At the rev-vdW-DF2 level, the band of the Si-O stretch of O bonded to two Hf and Si (one mode per cell) at the reacting site after the step SiCl4 → SiCl3* + Cl* on bare monoclinic HfO2(-111) (1.3 nm² cell) (remark: the product may have lower forms) shows a mean bond length ⟨r⟩ of the stretching bonds of 1.618 Å.